First-principles data

## Sr2SnO4 in Cmce, La on Sr's site, in the growth that favours it most
r2SCAN with HSE06 band edges results
formation energy at the VBM for charge state +1: -2.99 eV
formation energy at the VBM for charge state 0: 1.59 eV
formation energy at the VBM for charge state -1: 6.61 eV

## X1-lanthanum monosilicate, As_Si center, in the growth that favours it most
r2SCAN with HSE06 band edges results
formation energy at the VBM for charge state +1: -2.50 eV
formation energy at the VBM for charge state 0: 1.51 eV
formation energy at the VBM for charge state -1: 4.43 eV
formation energy at the VBM for charge state -2: 9.69 eV
formation energy at the VBM for charge state -3: 14.06 eV

## Pt2RbS3 in R-3m, no. 166, Cl_S center, in the growth that favours it most
r2SCAN with HSE06 band edges results
formation energy at the VBM for charge state +1: 1.10 eV
formation energy at the VBM for charge state 0: 2.29 eV
formation energy at the VBM for charge state -1: 4.13 eV

## ordered CdGe0.5Si0.5As2 in I-4, no. 82, O_As center, in the growth that favours it most
r2SCAN+rVV10 with HSE06 band edges results
formation energy at the VBM for charge state +1: 2.27 eV
formation energy at the VBM for charge state 0: 2.54 eV
formation energy at the VBM for charge state -1: 2.93 eV

## Ho2Si4CN6 in P21/c, C vacancy, in the growth that favours it most
r2SCAN with HSE06 band edges results
remark: further charges may be stable
formation energy at the VBM for charge state +4: -1.28 eV
formation energy at the VBM for charge state +3: -0.88 eV
formation energy at the VBM for charge state +2: -0.57 eV
formation energy at the VBM for charge state +1: 1.72 eV
formation energy at the VBM for charge state 0: 4.03 eV
formation energy at the VBM for charge state -1: 7.42 eV

## yttrium molybdate in Pba2, no. 32, Mo_Y center, site 4c at 0.19 0.5 0.47, in the growth that favours it most
r2SCAN with HSE06 band edges results
formation energy at the VBM for charge state +3: -4.69 eV
formation energy at the VBM for charge state +2: -3.44 eV
formation energy at the VBM for charge state +1: -1.44 eV
formation energy at the VBM for charge state 0: 1.87 eV
formation energy at the VBM for charge state -1: 7.00 eV

## ordered AgGa0.5Al0.5Te2 in I-4, no. 82, Va_Te center, in the growth that favours it most
r2SCAN+rVV10 with HSE06 band edges results
formation energy at the VBM for charge state -4: 7.96 eV

## CaV2O6 in C2/m, V on Ca's site, in the growth that favours it most
r2SCAN with HSE06 band edges results
formation energy at the VBM for charge state +3: -5.72 eV
formation energy at the VBM for charge state +2: -4.51 eV
formation energy at the VBM for charge state +1: -2.42 eV
formation energy at the VBM for charge state 0: 0.74 eV
formation energy at the VBM for charge state -1: 4.48 eV